First-principles data

Within r²SCAN+rVV10, hexagonal AlB5N5As (space group No. 187) is found to have a density of 2.459 g/cm³, a mean distance to the nearest neighbour of 1.704 Å, a lattice constant a of 2.951 Å, a lattice constant c of 20.23 Å and a mean distance from the As site to its 3 nearest neighbours of 1.704 Å.
Within optB86b-vdW+SOC, MnBPb (space group P21/m) (spins parallel) is found to have a computed band gap of 0.0 eV.
Within PET-MAD-S 1.6 (machine-learned potential), trigonal MoW2SiC4 (space group No. 156) (ordered P3m1 structure with 10% unlike-atom pairs) is found to have an energy relative to the P3m1 order with 20% unlike pairs of -46.80 meV/atom.
Within HSE, orthorhombic PtNiPdSi2 (space group No. 26) (biaxially strained by +2.4% in the (100) plane) is found to have a computed band gap of 0.0 eV.
rhombohedral ZnMg3STe3 (space group No. 160) was studied in PET-OMat-S (machine-learned potential), where its shear modulus (Hill average) equals 15.00 GPa, its Young's modulus (Hill average) equals 39.98 GPa, its elastic constant C11 equals 64.74 GPa, its elastic constant C12 equals 32.60 GPa, its elastic constant C13 equals 25.11 GPa and its elastic constant C33 equals 64.28 GPa.
Within r²SCAN, WPSe5 (space group C2/c) is found to have a volume of 25 Å³/atom.
pyrochlore Sc2Si2O7 (space group Fd-3m) was studied in r²SCAN, where its mean electron mass equals 1.81 m_e.
Within r²SCAN, tetragonal magnesium acetylide (space group No. 136) (ε_biax = +3% in the (100) plane, all other strains zero) is found to have an energy relative to the unstrained cell of 10.88 meV/atom and a mean in-plane stress, positive in tension of 4.408 GPa.
tetragonal AlCu2BO4 (space group No. 82) was studied in AK13, where its computed smallest direct gap equals 0.836 eV.
Within GFN1-xTB (tight binding), tetragonal Ge5Si3 (space group No. 115) is found to have an elastic constant C44 of 45.25 GPa, a Poisson's ratio (Hill average) of 0.289, a Vickers hardness (empirical estimate) of 5.675 GPa, a longitudinal speed of sound in a polycrystal of 5.640 km/s, a transverse speed of sound in a polycrystal of 3.074 km/s and an elastic Debye temperature of 357.1 K.
rhombohedral Al3CuIr3 (space group No. 160) (biaxially strained by -1.2% in the (10-10) plane) was studied in r²SCAN, where its density of states within about 0.2 eV of the Fermi level equals 0.574 states/eV per atom, its energy relative to the unstrained cell equals 5.373 meV/atom and its mean in-plane stress, positive in tension equals -5.169 GPa.
Within GGA-PBEsol, cubic molybdenum (space group No. 227) is found to have a density of states within about 0.2 eV of the Fermi level of 1.399 states/eV per atom.